[HLE16] Sc4Ba3O9 in No. 148: mean electron mass = 1.17 electron masses
[r2SCAN+D3(BJ)] C10H6Ga2F4N4 in C2/m, +3% uniaxial strain along [001] (remark: doubtful): mean electron mass = 3.66 electron masses
[MGGAC] CdAgF3 in No. 221: mean electron mass = 0.48 electron masses
[DFT-HSE06] Co4Sb4SeS3 in No. 146: mean electron mass = 2.51 electron masses
[DFT-r2SCAN] Cd4HgSe2Te3 in No. 160: mean electron mass = 0.05 electron masses
[DFT-r2SCAN] fergusonite lutetium orthotantalate in No. 15, -0.5% biaxial strain in the (001) plane (remark: doubtful): mean electron mass = 1.62 electron masses
[DFT (LDA)] Ge2ZrSnO6 in No. 123: mean electron mass = 0.28 electron masses
[DFT-PBEsol] BAl6P2As5 in No. 44: mean electron mass = 0.35 electron masses
[DFT (LDA)] C6Al2Cl10N2S4 in P-1, at 2 GPa: mean electron mass = 1.66 electron masses
[r2SCAN+rVV10+SOC] C4H6N2S2Pb in No. 59 (remark: doubtful): mean electron mass = 0.67 electron masses
[HSE06+D3(BJ)] C2H8IN in No. 12, at 1.5 GPa: mean electron mass = 0.76 electron masses
[HLE17] C10H14O4Pt in No. 2 (remark: doubtful): mean electron mass = 4.40 electron masses
[DFT-PBEsol] ThNF (thorium nitride fluoride) in No. 166: mean electron mass = 1.22 electron masses
[DFT-r2SCAN] Pb2AuO2I in R-3m: mean electron mass = 0.47 electron masses
[HSE06+D3(BJ)] C2N2O6S2 in No. 15, at 6 GPa: mean electron mass = 2.79 electron masses
[vdW-DF2] ZnCd4S5 in No. 160, +2.4% biaxial strain in the (0001) plane, other dimensions held: mean electron mass = 0.12 electron masses